Calculated properties

[r2SCAN+rVV10] PuBr2 (P-3m1, trigonal): reflectance at a wavelength of 450 nm = 10 %, reflectance at a wavelength of 550 nm = 10 %, reflectance at a wavelength of 633 nm = 16 %, reflectance at a wavelength of 650 nm = 17 %
[r²SCAN] Zr5Rh3 (P63/mcm): density of states at the Fermi energy = 0.84 per eV per atom
[r2SCAN+rVV10] Ac2C2I (C2/c, monoclinic): absorptive part of the interband relative permittivity at 0.5 eV = 5.0, absorptive part of the interband relative permittivity at 0.75 eV = 3.1, absorptive part of the interband relative permittivity at 1 eV = 4.8, absorptive part of the interband relative permittivity at 1.25 eV = 12, absorptive part of the interband relative permittivity at 1.5 eV = 11, absorptive part of the interband relative permittivity at 2 eV = 8.9
[r²SCAN] SrCa3Hf4O12 (Pm, monoclinic): band gap pressure coefficient = 10.4 meV/GPa, theoretical V(dE_g/dV) = -1.76 eV, theoretical rate of change of the minimum vertical gap with the natural logarithm of volume = -1.76 eV, bulk modulus −V(∂P/∂V) = 168 GPa